Q: What does r²SCAN+rVV10 on rescaled PBEsol geometries give for the H adatom on the (111) surface of Al (space group Fm-3m) (unreconstructed vicinal (332), close-packed B-type steps (triangular microfacet), terrace width 13.1 Å, one H per 8.5 Å of step length, H at a step site bound to 2 step-edge Al) (remark: not checked against measurements)?
A: The relative energy ΔE with respect to the most favorable terrace site is -0.04 eV.